Computed values

K2LiCrF6 in Fm-3m / r2SCAN+rVV10 / calculated band gap: 3.66 eV
K-Au-Tl compound KAuTl$_2$ in #194 / DFT (r2SCAN) / calculated band gap: 0.00 eV